Calculated properties

compound, space group, system, method, remark, result
SrMgB₂O₅ (001), "P2₁/c, monoclinic", "O termination above Sr, from the bulk band edges", r2SCAN, -, electron affinity (EA) 0.66 eV
BaZnBi₂, "I4/mmm, tetragonal", "neutral missing zinc atom (VZn), under zinc-rich conditions", r²SCAN+rVV10, -, E_f 0.52 eV
Ca₆Sb₂AsP, "P2₁/c, monoclinic", "carbon atom occupying a phosphorus lattice site (CP), at the allowed chemical potentials that minimize its formation energy", r²SCAN+rVV10 with HSE06 band edges, -, formation energy in the +1 charge state with the Fermi level at the valence band maximum 2.44 eV; formation energy in the 0 charge state with the Fermi level at the valence band maximum 2.64 eV; formation energy in the -1 charge state with the Fermi level at the valence band maximum 3.41 eV
Ca₂Hf₇O₁₆, "R3̄, rhombohedral", "neutral missing oxygen atom (VO), O-rich chemical potential, lattice site 6c, frac. coords. [0, 0, 0.43]", r2SCAN, -, E_f 6.20 eV
AgAuTeSe₃, "P2₁/m, monoclinic", "bromine atom occupying a selenium lattice site (BrSe), crystallographic site 4f, (x, y, z) = (0.06, 0.01, 0.29)", r²SCAN+rVV10 with HSE06 band edges, further charges may be stable, charge-state transition level (+1/0) referenced to the VBM 0.20 eV; charge-state transition level (+1/0) under the CBM 0.02 eV
Zn₅Te₄S, "Imm2, orthorhombic", tellurium self-interstitial (Teᵢ), r²SCAN+rVV10 with HSE06 band edges, -, no. of unpaired e⁻ (charge +1) 1; no. of unpaired e⁻ (charge 0) 0.00; no. of unpaired e⁻ (charge -2) 0.00
AgCuAl2S4, I-42m, "(102) surface, ending in S over AgCuAl2S2, from the bulk band edges", HSE06, -, electron affinity (EA) 3.68 eV
Ba₂GaNbO₆, "Fm3̄m, cubic", vanadium atom occupying a niobium lattice site, HSE06, further charges may be stable, charge-state transition level (−2/−3) referenced to the VBM 4.72 eV; charge-state transition level (−2/−3) under the CBM 0.09 eV
chalcopyrite beryllium silicon nitride, -, "aluminum atom occupying a silicon lattice site (AlSi), at the allowed chemical potentials that minimize its formation energy", r²SCAN with HSE06 band edges, further charges may be stable, formation energy in the +1 charge state with the Fermi level at the valence band maximum 2.75 eV; formation energy in the 0 charge state with the Fermi level at the valence band maximum 2.73 eV; formation energy in the -1 charge state with the Fermi level at the valence band maximum 3.67 eV
Mg₂InSbN₄, "Pmn2₁, orthorhombic", -, r²SCAN with HSE06 band edges, -, p-type doping limit above the VBM 1.26 eV; n-type pinning energy below the conduction band minimum -0.03 eV
Ga₃AlP₄, "P4̄3m, cubic", "carbon atom occupying a phosphorus lattice site (CP), at the allowed chemical potentials that minimize its formation energy", r²SCAN with HSE06 band edges, -, formation energy in the 0 charge state with the Fermi level at the valence band maximum 2.27 eV; formation energy in the -1 charge state with the Fermi level at the valence band maximum 2.35 eV
β-Ga2O3, C2/m, S on O's site next to Ti on Ga's site, HSE06, S_O–Ti_Ga(+5) may not be converged, μ_spin(q = +5) 0 Bohr magnetons